DFT (r2SCAN) predicts that orthorhombic Ca7GeN6 [Pbcn, #60] has a valence-band Fröhlich constant of 3.75 and an E_bind of the hole polaron of 220 meV.
DFT (r2SCAN) gives orthorhombic Sm3NS3 [Pnma, #62] a valence-band Fröhlich constant of 1.81, an E_bind of the hole polaron of 78 meV and a h⁺ polaron eff. mass of 1.8 m0.
DFT (r2SCAN) predicts that orthorhombic W2Bi2O9 [Pbcn, #60] has a valence-band Fröhlich constant of 4.12, an E_bind of the hole polaron of 244 meV and a h⁺ polaron eff. mass of 8.8 m0.
DFT (r2SCAN) predicts that rhombohedral TiSrF6 [R-3, #148] has a valence-band Fröhlich constant of 20.3.
DFT (r2SCAN) gives orthorhombic SiO2 [Cmc21, #36] a valence-band Fröhlich constant of 7.52.
DFT (r2SCAN) predicts that triclinic YSbO4 [P-1, #2] has a valence-band Fröhlich constant of 8.61.